Calculated properties

Sr3Au2Al4 in C2/m by r2SCAN → mean Bader charge (Sr) 1.38 e, mean Bader charge (Au) -2.22 e, mean Bader charge (Al) 0.08 e
NbMnB in P-62m, #189 by r2SCAN → mean Bader charge (Nb) 1.28 e, mean Bader charge (Mn) -0.01 e, mean Bader charge (B) -1.27 e
PdAu6Zn2 in C2/m, #12 by r2SCAN → mean Bader charge (Pd) -0.13 e, mean Bader charge (Au) -0.21 e, mean Bader charge (Zn) 0.68 e
Ni2PdCu5 in C2/m by r2SCAN → mean Bader charge (Ni) 0.01 e, mean Bader charge (Pd) -0.39 e, mean Bader charge (Cu) 0.08 e
Ba2Mn2F11 in P32 by r2SCAN+U → mean Bader charge (Ba) 1.77 e, mean Bader charge (Mn) 2.16 e, mean Bader charge (F) -0.71 e
CaAcAsTe in R3m, #160 by r2SCAN+rVV10 → mean Bader charge (Ca) 1.47 e, mean Bader charge (Ac) 1.84 e, mean Bader charge (As) -1.89 e, mean Bader charge (Te) -1.42 e
La3NiZn2 in Pnma, #62 by r2SCAN → mean Bader charge (La) 1.07 e, mean Bader charge (Ni) -1.08 e, mean Bader charge (Zn) -1.07 e
Gd2CuSi3 in Fmmm, #69 by r2SCAN → mean Bader charge (Gd) 1.51 e, mean Bader charge (Cu) -0.73 e, mean Bader charge (Si) -0.76 e
CmBr2F in R3m by r2SCAN+rVV10 → mean Bader charge (Cm) 2.10 e, mean Bader charge (Br) -0.65 e, mean Bader charge (F) -0.81 e
NaZn2InCl6 in C2/c by r2SCAN+rVV10 → mean Bader charge (Na) 0.89 e, mean Bader charge (Zn) 1.19 e, mean Bader charge (In) 0.81 e, mean Bader charge (Cl) -0.68 e
Zn3Al2 in R-3m, #166 by r2SCAN → mean Bader charge (Zn) -0.38 e, mean Bader charge (Al) 0.57 e
NH4Au(SCN)2 in C2/c, #15 by r2SCAN+rVV10 → mean Bader charge (Au) 0.17 e, mean Bader charge (C) 0.60 e, mean Bader charge (N) -1.29 e, mean Bader charge (H) 0.50 e, mean Bader charge (S) 0.27 e
Ta2Rh3Pd3 in Pmmm by r2SCAN → mean Bader charge (Ta) 1.59 e, mean Bader charge (Rh) -0.56 e, mean Bader charge (Pd) -0.50 e
KCaInTe3 in Cmcm by r2SCAN+rVV10 → mean Bader charge (K) 0.82 e, mean Bader charge (Ca) 1.47 e, mean Bader charge (In) 0.73 e, mean Bader charge (Te) -1.01 e
C2H6TeSBr4 in P-1, #2 by r2SCAN+rVV10 → mean Bader charge (C) -0.16 e, mean Bader charge (H) 0.08 e, mean Bader charge (Te) 1.39 e, mean Bader charge (S) 0.06 e, mean Bader charge (Br) -0.41 e
LaAl2Ge2 in P-3m1, #164 by r2SCAN → mean Bader charge (La) 1.45 e, mean Bader charge (Al) 1.66 e, mean Bader charge (Ge) -2.39 e
Cu5GaSi in Cmcm, #63 by r2SCAN → mean Bader charge (Cu) -0.06 e, mean Bader charge (Ga) 0.24 e, mean Bader charge (Si) 0.07 e
HoCr6Ge6 in Amm2, #38 by r2SCAN → mean Bader charge (Ho) 1.55 e, mean Bader charge (Cr) 0.50 e, mean Bader charge (Ge) -0.76 e
BaSr2Cu3O6 in P4/mmm, #123 by r2SCAN+U → mean Bader charge (Ba) 1.53 e, mean Bader charge (Sr) 1.60 e, mean Bader charge (Cu) 0.90 e, mean Bader charge (O) -1.24 e
ZrRuRhGa in F-43m, #216 by r2SCAN → mean Bader charge (Zr) 1.65 e, mean Bader charge (Ru) -0.91 e, mean Bader charge (Rh) -1.01 e, mean Bader charge (Ga) 0.27 e
Y4In5Ga2 in P2/m, #10 by r2SCAN → mean Bader charge (Y) 1.51 e, mean Bader charge (In) -0.75 e, mean Bader charge (Ga) -1.14 e
Zr3Rh2PdZn2Al in Amm2 by r2SCAN → mean Bader charge (Zr) 1.60 e, mean Bader charge (Rh) -1.98 e, mean Bader charge (Pd) -1.73 e, mean Bader charge (Zn) -0.19 e, mean Bader charge (Al) 1.28 e
Hf2Pd3Cu4 in C2/m by r2SCAN → mean Bader charge (Hf) 1.72 e, mean Bader charge (Pd) -0.80 e, mean Bader charge (Cu) -0.26 e
NbRuPd2 in P4/mmm, #123 by r2SCAN → mean Bader charge (Nb) 1.43 e, mean Bader charge (Ru) -0.38 e, mean Bader charge (Pd) -0.52 e